Simulation summary

r2SCAN+rVV10 run on amorphous Si2N2O with 1.7 NH2, 3.4 OH and 3.4 NH per nm², etch step (*NH)2(*O)SiF + HF(g) → (*NH)2SiF2 + *OH (HF breaking the Si-O back bond, with a neighbouring group of the surface as the proton's relay), at the Si that starts bonded to F at 1.59, O at 1.64, N at 1.69 and N at 1.71 Å, whose 1.64 Å bond breaks, 1.18 nm² cell (remark: its edge-sharing tetrahedra may be unusually reactive; one patch of a glass that a learned potential made; one site of one small amorphous model; the surface is metastable, as it has a lower form) finished: vibrational zero-point correction to the product energy with respect to the infinitely separated reactants = 0.08 eV
r2SCAN+rVV10 run on bare GaAs(110), etch step (*AsCl)(*Cl)GaCl2 → the surface without it + GaCl3(g) (GaCl3 leaving; once the site has reacted with 3 Cl2), 1.35 nm² cell finished: ΔE_ZPE to the separated products = -0.03 eV
r2SCAN+rVV10 run on Ge(001)-(2×1):H surface, apart from the reacting sites, reaction Cl* + H* → HCl(g) (recombinative desorption) at neighbouring atoms of two dimers in one row (Ge-Cl and Si-H), A = 2.56 nm² per surface cell finished: zero-point vibrational contribution to the energy of reaction to the separated products = -0.07 eV
r2SCAN+rVV10 run on bare wurtzite ZnO(10-10), ligand transfer O* + SOBr2 → O-SOBr* + Br*, which hands Br to a top Zn atom (originally bonded to 3 O), 1.34 nm² cell (remark: other bonds change too) finished: zero-point contribution to the reaction energy, referenced to the separated reactants and taken to the product = 0.02 eV
r2SCAN+rVV10 run on Al₂O₃ (amorphous, clean surface), etch step *AlF2 + HF(g) → *AlF2-F + H (on 1 O), where F is shared with Al (HF splitting its H-F bond; once the site has reacted with 2 HF), at a site with one Al that starts bonded to F at 1.67, F at 1.75, O at 1.87, O at 1.89 and O at 1.94 Å, 1.11 nm² cell (remark: one patch of a glass that a learned potential made; other bonds change too; the product isn't quite the equation's) finished: vibrational zero-point correction to the product energy with respect to the infinitely separated reactants = 0.06 eV
r2SCAN+rVV10 run on β-Si₃N₄(0001) surface with 6.0 NH₂ and 6.0 NH groups per nm², etch step (*N)2(*NH)Si(NH2) + HF(g) + NH3(g) → (*N)(*NH)SiF(NH2) + *NH + NH3(g) (HF breaking the Si-N back bond (to *N), with NH3 as the proton's relay), surface area of 1.50 nm² per cell finished: ΔZPE of reaction (separated reactants → separated products) = 0.16 eV
r2SCAN+rVV10 run on bare (110) surface of GaSb, etch step SF4(g) → F (on 1 Ga) + SF3 (on 1 Sb) (SF4 breaking its S-F bond), simulation cell of 1.58 nm² finished: vibrational zero-point correction to the product energy with respect to the infinitely separated reactants = -0.01 eV
r2SCAN+rVV10 run on α-cristobalite SiO₂(101) with 4.9 single Si-OH groups per nm², reaction O-SiH2(NHtBu)* + OH → O-SiH(NHtBu)(OH)* + H (ligand's substitution by a radical; following O-H* + SiH2(NHtBu)2 → O-SiH2(NHtBu)* + tBuNH2; the grafted Si is bonded to one O of the surface), A = 1.63 nm² per surface cell (remark: other bonds change too) finished: ΔZPE of reaction (separated reactants → separated products) = 0.00 eV
r2SCAN+rVV10 run on clean InN(0001)-2×2 with In adatoms, reaction SiH2Cl2(g) → SiH2Cl* + Cl* (dissociative adsorption; SiH2Cl goes to the In adatom and Cl to the In rest atom) at an adatom and the nearest rest atom (bare In and bare In), 1.30 nm² cell (remark: its electronic state is in doubt; the path was followed in a higher electronic state) finished: ΔE_ZPE of the product state, referenced to the separated reactants = -0.03 eV
r2SCAN+rVV10 run on Ga₂O₃ (amorphous), reaction Ga-O + HBr → Ga-Br + H-O of one molecule with one Ga-O bond, local geometry of one site picked for low-energy transition and final states: 1.79 Å bond from the attacked Ga (4 O ligands) to the leaving O (bound to 2 Ga, 103° apart) (remark: a learned potential made the glass; other bonds change too; the molecule falls apart with no barrier; the attacked bond doesn't fully break) finished: ZPE correction to the reaction energy (from the gas-phase molecule and pristine glass) = 0.16 eV